{"compound": "a Ge vacancy near the interface of GeO2 on Ge(001)", "system": "0.1 Å into the amorphous GeO2 from interface 2, at a site bonded to 1 Ge + 3 O", "method": "TASK", "remark": "one site in one model; one charge is only metastable; the defect moves or rebonds away from this site; includes a wider rearrangement of the stack; the same calculation in HSE06 missed its lab check", "defect level (0/-1) above E_V of germanium [eV]": 2.10, "defect level (0/-2) above E_V of germanium [eV]": 1.23}